Calculated properties

formula & symmetry & case & theory & remark & result \\
\hline
4H-SiC & - & Ta substituting for C, 4H structure, tantalum relaxes away from the quasi-cubic carbon site, net charge +1, ignoring scattering by free carriers, mean over all directions & PBEsol (partly with r²SCAN force constants) + T-matrix and Boltzmann transport & the same calculation in r2SCAN missed its lab check on dopants that give free carriers; the defect's scattering is probably a little low; rough, as it's largely extrapolated to long waves; from a small supercell, whose images affect the defect strongly & lattice thermal conductivity at 300 K (1e21 defects/cm³) 27.7 W/(m K) \\
diamond cubic Si & Fd-3m & W on Si's site, neutral, 2 unpaired electrons & r²SCAN + T-matrix and Boltzmann transport & this method missed its lab check; leaves out scattering by the defect's spin or reorientation & lattice thermal conductivity at 300 K (1e17 defects/cm³) 163 W/(m K); lattice thermal conductivity at 300 K (1e18 defects/cm³) 153 W/(m K); lattice thermal conductivity at 300 K (1e19 defects/cm³) 118 W/(m K); lattice thermal conductivity at 300 K (1e20 defects/cm³) 55.2 W/(m K) \\
zinc blende GaAs & - & P in an interstitial position, defects of charge +1 at 1 × 10²⁰ cm⁻³, no scattering by free electrons or holes & PBEsol (partly with r²SCAN force constants) + T-matrix and Boltzmann transport & the same calculation in r2SCAN missed its lab check on dopants that give free carriers; the defect's scattering is probably a little low; from a small supercell, whose images affect the defect strongly & lattice thermal conductivity at 300 K (with only the defect's force-constant change, as if it had no mass) 14.0 W/(m K) \\
bixbyite In$_2$O$_3$ & Ia-3, no. 206 & La substituting for In, neutral defect on the C2 indium site & PBEsol (partly with r²SCAN force constants) + T-matrix and Boltzmann transport & the same calculation in r2SCAN missed its lab check & lattice thermal conductivity at 300 K (1e17 defects/cm³) 12.8 W/(m K); lattice thermal conductivity at 300 K (1e18 defects/cm³) 12.8 W/(m K); lattice thermal conductivity at 300 K (1e19 defects/cm³) 12.6 W/(m K); lattice thermal conductivity at 300 K (1e20 defects/cm³) 11.4 W/(m K); lattice thermal conductivity at 300 K (1e21 defects/cm³) 7.80 W/(m K) \\
monoclinic ZrO$_2$ & P2$_1$/c, no. 14 & In substituting for Zr, q = -1, w/o free-carrier scattering, directional avg. & PBEsol (partly with r²SCAN force constants) + T-matrix and Boltzmann transport & the same calculation in r2SCAN missed its lab check on dopants that give free carriers; the defect's scattering is probably a little low; the host's anharmonic force constants fit less well than usual & lattice thermal conductivity at 300 K (1e17 defects/cm³) 10.7 W/(m K); lattice thermal conductivity at 300 K (1e18 defects/cm³) 10.7 W/(m K); lattice thermal conductivity at 300 K (1e19 defects/cm³) 10.6 W/(m K); lattice thermal conductivity at 300 K (1e20 defects/cm³) 10.0 W/(m K); lattice thermal conductivity at 300 K (1e21 defects/cm³) 7.24 W/(m K) \\
monoclinic HfO2 & P21/c & Ti on Hf's site, neutral, averaged over directions & HSE06 (partly with r²SCAN force constants) + T-matrix and Boltzmann transport & the same calculation in r2SCAN missed its lab check; the host's anharmonic force constants fit less well than usual & lattice thermal conductivity at 300 K (1e17 defects/cm³) 13.1 W/(m K); lattice thermal conductivity at 300 K (1e18 defects/cm³) 13.0 W/(m K); lattice thermal conductivity at 300 K (1e19 defects/cm³) 12.9 W/(m K); lattice thermal conductivity at 300 K (1e20 defects/cm³) 12.1 W/(m K); lattice thermal conductivity at 300 K (1e21 defects/cm³) 8.27 W/(m K) \\
ZnInGaO4 & R3m & Au on Zn's site, ordered model, charge +1, no free-carrier scattering, 1e20 defects/cm³, averaged over directions & PBEsol (partly with r²SCAN force constants) + T-matrix and Boltzmann transport & the same calculation in r2SCAN missed its lab check on dopants that give free carriers; the defect's scattering is probably a little low; the real, disordered material conducts heat much less well & lattice thermal conductivity at 300 K (free paths limited by boundaries to 20 nm) 4.41 W/(m K); lattice thermal conductivity at 300 K (free paths limited by boundaries to 100 nm) 6.90 W/(m K); lattice thermal conductivity at 300 K (free paths limited by boundaries to 1000 nm) 11.0 W/(m K) \\
C & Fd-3m & Zn on C's site, charge +1, 3 unpaired electrons, no free-carrier scattering & HSE06 (partly with r²SCAN force constants) + T-matrix and Boltzmann transport & the same calculation in r2SCAN missed its lab check on dopants that give free carriers; leaves out scattering by the defect's spin or reorientation; rough, as it's largely extrapolated to long waves; from a small supercell, whose images affect the defect strongly & lattice thermal conductivity at 300 K (1e21 defects/cm³) 184 W/(m K) \\
cubic BN & - & Na in an interstitial position, defect charge +1, carrier-phonon scattering not included & r²SCAN + T-matrix and Boltzmann transport & this method missed its lab check on dopants that give free carriers; the defect's scattering is probably a little low & lattice thermal conductivity at 300 K (1e17 defects/cm³) 811 W/(m K); lattice thermal conductivity at 300 K (1e18 defects/cm³) 785 W/(m K); lattice thermal conductivity at 300 K (1e19 defects/cm³) 624 W/(m K); lattice thermal conductivity at 300 K (1e20 defects/cm³) 309 W/(m K); lattice thermal conductivity at 300 K (1e21 defects/cm³) 119 W/(m K) \\
β-Si$_3$N$_4$ & - & Li in an interstitial position, defects of charge +1 at 1 × 10²⁰ cm⁻³, no scattering by free electrons or holes & r²SCAN + T-matrix and Boltzmann transport & this method missed its lab check on dopants that give free carriers; the defect's scattering is probably a little low; this method makes the pure crystal's conductivity far too high; rough, as an atom is too loosely held to be harmonic & lattice thermal conductivity at 300 K (perpendicular to c) 120 W/(m K); lattice thermal conductivity at 300 K (along c) 278 W/(m K) \\
B3 AlAs & - & Se substituting for As, defects of charge +1 at 1 × 10²⁰ cm⁻³, no scattering by free electrons or holes & r²SCAN + T-matrix and Boltzmann transport & this method missed its lab check on dopants that give free carriers; the change in the bonds probably reaches beyond the atoms calculated & lattice thermal conductivity at 300 K (with only the defect's mass change) 99.6 W/(m K) \\
alpha-Al2O3 & R-3c & Cu on Al's site, neutral, 2 unpaired electrons, 1e20 defects/cm³ & r²SCAN + T-matrix and Boltzmann transport & this method missed its lab check; leaves out scattering by the defect's spin or reorientation & lattice thermal conductivity at 300 K (perpendicular to c) 34.3 W/(m K); lattice thermal conductivity at 300 K (along c) 35.3 W/(m K) \\
wurtzite BeO & P6$_3$mc, no. 186 & B substituting for Be, charge state -1, off-center B, phonon-carrier scattering neglected, directionally averaged & PBEsol (partly with r²SCAN force constants) + T-matrix and Boltzmann transport & the same calculation in r2SCAN missed its lab check on dopants that give free carriers; the defect's scattering is probably a little low & lattice thermal conductivity at 300 K (1e17 defects/cm³) 370 W/(m K); lattice thermal conductivity at 300 K (1e18 defects/cm³) 363 W/(m K); lattice thermal conductivity at 300 K (1e19 defects/cm³) 307 W/(m K); lattice thermal conductivity at 300 K (1e20 defects/cm³) 146 W/(m K); lattice thermal conductivity at 300 K (1e21 defects/cm³) 43.3 W/(m K) \\
monoclinic Ga$_2$O$_3$ & - & Sb substituting for Ga, octahedrally coordinated Ga site, q = +2, defect density 1e20 cm⁻³, without phonon-carrier scattering, orientation-averaged & r²SCAN + T-matrix and Boltzmann transport & this method missed its lab check on dopants that give free carriers; the defect's scattering is probably a little low & lattice thermal conductivity at 300 K (free paths limited by boundaries to 20 nm) 5.64 W/(m K); lattice thermal conductivity at 300 K (free paths limited by boundaries to 100 nm) 9.13 W/(m K); lattice thermal conductivity at 300 K (free paths limited by boundaries to 1000 nm) 13.9 W/(m K) \\
zinc blende InAs & - & Sn substituting for In, defect charge +1, carrier-phonon scattering not included & r²SCAN + T-matrix and Boltzmann transport & this method missed its lab check on dopants that give free carriers; the defect's scattering is probably a little low; the host's gap nearly or wholly closes in this functional & lattice thermal conductivity at 300 K (1e17 defects/cm³) 24.2 W/(m K); lattice thermal conductivity at 300 K (1e18 defects/cm³) 24.2 W/(m K); lattice thermal conductivity at 300 K (1e19 defects/cm³) 23.9 W/(m K); lattice thermal conductivity at 300 K (1e20 defects/cm³) 22.1 W/(m K); lattice thermal conductivity at 300 K (1e21 defects/cm³) 15.9 W/(m K) \\
zinc blende AlP & F-43m, no. 216 & As substituting for P, charge state q = 0 & r²SCAN + T-matrix and Boltzmann transport & this method missed its lab check & lattice thermal conductivity at 300 K (1e17 defects/cm³) 106 W/(m K); lattice thermal conductivity at 300 K (1e18 defects/cm³) 105 W/(m K); lattice thermal conductivity at 300 K (1e19 defects/cm³) 96.3 W/(m K); lattice thermal conductivity at 300 K (1e20 defects/cm³) 62.6 W/(m K); lattice thermal conductivity at 300 K (1e21 defects/cm³) 25.1 W/(m K) \\
zinc blende Ge$_{0.5}$Si$_{0.5}$ & - & Fe substituting for Ge, ordered approximant, q = -1 defect with 1 unpaired e⁻, 1E20 defects/cc, free-carrier scattering not included & HSE06 (partly with r²SCAN force constants) + T-matrix and Boltzmann transport & the same calculation in r2SCAN missed its lab check on dopants that give free carriers; leaves out scattering by the defect's spin or reorientation; rough, as its electronic state depends on the k-points; the real, disordered material conducts heat much less well & lattice thermal conductivity at 300 K (free paths limited by boundaries to 20 nm) 7.97 W/(m K); lattice thermal conductivity at 300 K (free paths limited by boundaries to 100 nm) 15.6 W/(m K); lattice thermal conductivity at 300 K (free paths limited by boundaries to 1000 nm) 22.5 W/(m K) \\
MgO & Fm-3m & Ti on Mg's site, charge +2, no free-carrier scattering, 1e20 defects/cm³ & PBEsol (partly with r²SCAN force constants) + T-matrix and Boltzmann transport & the same calculation in r2SCAN missed its lab check on dopants that give free carriers; the defect's scattering is probably a little low & lattice thermal conductivity at 300 K (with only the defect's force-constant change) 45.4 W/(m K) \\
wurtzite GaN & P6$_3$mc, no. 186 & Be substituting for Ga, q = -1, w/o free-carrier scattering, directional avg. & PBEsol (partly with r²SCAN force constants) + T-matrix and Boltzmann transport & the same calculation in r2SCAN missed its lab check on dopants that give free carriers; the defect's scattering is probably a little low & lattice thermal conductivity at 300 K (1e17 defects/cm³) 224 W/(m K); lattice thermal conductivity at 300 K (1e18 defects/cm³) 223 W/(m K); lattice thermal conductivity at 300 K (1e19 defects/cm³) 209 W/(m K); lattice thermal conductivity at 300 K (1e20 defects/cm³) 151 W/(m K); lattice thermal conductivity at 300 K (1e21 defects/cm³) 68.8 W/(m K) \\
wurtzite ZnO & - & N substituting for O, -1 charge state, 1 × 10²⁰ defects per cm³, excluding scattering by free carriers, isotropic average & r²SCAN + T-matrix and Boltzmann transport & this method missed its lab check on dopants that give free carriers & lattice thermal conductivity at 300 K (with only the defect's mass change) 48.1 W/(m K) \\
wurtzite InN & P63mc & Al on In's site, neutral, 1e20 defects/cm³, averaged over directions & PBEsol (partly with r²SCAN force constants) + T-matrix and Boltzmann transport & the same calculation in r2SCAN missed its lab check; the host's gap nearly or wholly closes in this functional & lattice thermal conductivity at 300 K (with only the defect's mass change) 68.8 W/(m K); lattice thermal conductivity at 300 K (with only the defect's force-constant change) 82.1 W/(m K) \\
cubic BAs & - & Sb substituting for B, defect charge +1, spin moment 1 μ$_B$, 1×10²⁰ defects per cm³, phonon-electron scattering not included & r²SCAN + T-matrix and Boltzmann transport & this method missed its lab check on dopants that give free carriers; leaves out scattering by the defect's spin or reorientation & lattice thermal conductivity at 300 K (with only the defect's mass change) 143 W/(m K); lattice thermal conductivity at 300 K (with only the defect's force-constant change) 133 W/(m K) \\
c-BP & - & As substituting for B, defect charge +2, carrier-phonon scattering not included & r²SCAN + T-matrix and Boltzmann transport & this method missed its lab check on dopants that give free carriers & lattice thermal conductivity at 300 K (1e17 defects/cm³) 468 W/(m K); lattice thermal conductivity at 300 K (1e18 defects/cm³) 438 W/(m K); lattice thermal conductivity at 300 K (1e19 defects/cm³) 331 W/(m K); lattice thermal conductivity at 300 K (1e20 defects/cm³) 167 W/(m K); lattice thermal conductivity at 300 K (1e21 defects/cm³) 57.0 W/(m K) \\
wurtzite AlN & - & Pt substituting for Al, defect charge -3, Pt in a relaxed off-site position, scattering by free carriers excluded, 1e20 defects per cm³ & r²SCAN + T-matrix and Boltzmann transport & this method missed its lab check on dopants that give free carriers; the defect's scattering is probably a little low & lattice thermal conductivity at 300 K (perpendicular to c) 73.8 W/(m K); lattice thermal conductivity at 300 K (along c) 82.9 W/(m K) \\